DFT results

Crystal & Symmetry & Method & Remark & Result \\
\hline
triclinic CoMn(PO$_4$)$_2$ & P1 & r2SCAN+U & - & average Bader charge of Co 1.65 e; average Bader charge of Mn 2.09 e; average Bader charge of P 3.90 e; average Bader charge of O -1.44 e \\
triclinic CuAu$_4$Zn$_7$ & P$\bar{1}$ & r²SCAN & - & average QTAIM atomic volume of Cu 13.3 Å^3; average QTAIM atomic volume of Au 19.9 Å^3; average QTAIM atomic volume of Zn 12.5 Å^3 \\
rhombohedral FrK$_2$Ag$_3$P$_2$ & R$\bar{3}$m & r2SCAN+rVV10 shifted to the HSE06 gap & - & computed E$_{onset}$ − E$_g$ 0.04 eV; lowest photon energy with direct absorption coefficient α$_{dir}$ ≥ 10 μm⁻¹ 2.26 eV; α$_{direct}$ at λ = 589 nm 5.9 per μm; maximum theoretical PV efficiency for a 0.5-micrometer-thick absorber (direct absorption only) 28.8 % \\
orthorhombic Mn$_2$Ni$_3$Pt$_3$ & Pmmm & r²SCAN & metallic, and in good metals electrons carry most of the heat & K/G 2.09; P-wave velocity V$_P$ 4.86 km/s; S-wave velocity V$_S$ 2.63 km/s; average sound velocity 2.93 km/s; Debye characteristic temperature 369 K; κ$_L$,min 1.0 W m⁻¹ K⁻¹ \\